CdHg5SSe5 (P3m1) by SOGGA11 → G_VRH 15.50 GPa, VRH-averaged elastic modulus E 40.46 GPa, single-crystal elastic constant C11 57.92 GPa, single-crystal elastic constant C12 27.80 GPa, single-crystal elastic constant C13 18.84 GPa
BaSrO2 (P4/mmm) by DFT-LDA → G_VRH 48.27 GPa, VRH-averaged elastic modulus E 123.5 GPa, single-crystal elastic constant C11 155.2 GPa, single-crystal elastic constant C12 71.98 GPa, single-crystal elastic constant C13 51.99 GPa